Compound; Space group; System; Theory; Remark; Ionisation energy [eV]; measured
TiLa2MgO6 (11-20); R-3; 8.4 Å thin film; PBEsol; -; 5.97; -
CO2; -; (0001) slab, around 8 angstroms thick, outermost oxygen swapped out for selenium; PBEsol; -; 5.04; -
Ta2O5 (010); Cmmm; 19.7 Å thin film; r2SCAN; -; 5.90; -
Al3B2P5 (100); Imm2; 7.2 Å thin film; PBEsol; -; 5.51; -
HfSSe; P3m1; isolated sheet, 2-layer; HSE06@PBE; -; 6.15; -
Ga2TeSe; P3m1; sheet, 1 layer; PBE+D3(BJ); doubtful; 5.41; -
ordered Sn0.5Si0.5O2 (110); I41/amd; 4.6 Å thin film; PBE; -; 7.88; -
InSbTe3; R3m; isolated sheet, 1 ML; PBE+D3(BJ); doubtful; 5.19; -
cubic CdS (110); F-43m; 10.3 Å thin film; HSE06; -; 6.57; CdS (phase not stated): ionisation energy 6.7 eV (single crystal, (110) face, 1x1 surface)
Sb2Te3; R-3m; isolated sheet, 2-layer; HSE06; -; 4.86; -
ordered Ge0.5Si0.5O2 (110); I41md; 4.3 Å thin film; PBE+D3; -; 8.67; -
Pt3ZrSeS7; -; isolated sheet; PBEsol; doubtful; 6.24; -
Sn3Te2Se4; -; isolated sheet; r2SCAN; -; 5.51; -
LaLuO3; P3m1; (11-20) surface, 3.8 Å film; PBE; -; 4.57; -
HfLa2BaO6 (001); P21/c; 17.4 Å thin film; PBEsol; -; 4.01; -
La3SiI5 (010); P-1; 8.7 Å thin film; HSE06; -; 4.22; -